Computed values

Formula; Space group; Method; Remark; Formation energy [eV/atom]
Ti₂BiLiO₆; P4/mmm, no. 123; revPBE; doubtful: it includes the strain energy of another functional's geometry; -2.4
K5TeCl3; P-62m; PET-OMAD-S (machine-learned potential); -; -1.4
Al₆Ni₂TaTi₃; P2/m, no. 10; GGA-PBEsol; -; -0.4
AlBNSb; Pmm2, no. 25; r²SCAN; doubtful: it includes the strain energy of another functional's geometry; 0.1
ordered InAs₀.₅Sb₀.₅; P3m1, no. 156; GGA-PBEsol; -; -0.1
GaAuSSe; P6̄m2, no. 187; r²SCAN+D3(BJ); doubtful: it includes the strain energy of another functional's geometry; -0.2
zinc blende Si₀.₅Ge₀.₅; -; r²SCAN; -; 0.0
HfIrSi; P-62m; GGA-PBEsol; -; -1.1
Ge3Si3N8; P-6; GGA-PBE; doubtful: it includes the strain energy of another functional's geometry; -0.5
Al₁₂Hf₃Sc; P4mm, no. 99; GGA-PBEsol; doubtful: it includes the strain energy of another functional's geometry; -0.4
MoTiSr₂Te₆; P3̄m1, no. 164; r²SCAN; doubtful: it includes the strain energy of another functional's geometry; -0.8
Re₂S₂SeTe; P3m1, no. 156; PBE+D3(BJ); -; -0.2
CuGeO₂; Cm, no. 8; vdW-DF-cx; doubtful; -0.9
MoHf₂S₃Te₃; Cm, no. 8; vdW-DF; -; -1.0
Mg2AsI; R3m; GGA-PBEsol; -; -0.6
AuAgCl₂; R3̄m, no. 166; GGA-PBEsol; -; -0.1
ordered Sn₀.₅Si₀.₅O₂; Pnc2, no. 30; GGA-PBE; -; -2.0
CdHgSeTe; R3m; GGA-PBEsol; -; -0.3
NbW₃S₄Te₄; P3m1, no. 156; PBE+D3(BJ); -; -0.5
Mg4GeSiO8; P3m1; GGA-PBEsol; -; -2.6
CuIr; P6̄m2, no. 187; GGA-PBEsol; -; 0.1
Ni15Al4Sb; P4/mmm; GGA-PBE; -; -0.4
NbYO₄; P2₁/c, no. 14; SevenNet-l3i5 (machine-learned potential); -; -3.0
SnCdAu₂S₄; I4̄2m, no. 121; PBEsol+D3; -; -0.2